formula  case  functional  remark  bond length averaged over the stretching bonds [Å]  longitudinal interatomic force constant (Cartesian IFC) of the bond [eV/Å²]  band composition (share of the assigned motion) [%]
α-cristobalite SiO2(101) with a single-silanol density of 4.9 nm⁻²  band of the C-C stretch of CH bonded to two C and Ru (mixed with the bend of CH bonded to two C and Ru; the higher in wavenumber of 2 such; 2 modes per cell) at the reacting site after the step O-H* + RuCpEt(CO)2 → O-Ru(C5H5)(CO)2* + C2H6, 1.6 nm² cell  r2SCAN+rVV10  the product may have lower forms  1.427  27.8  72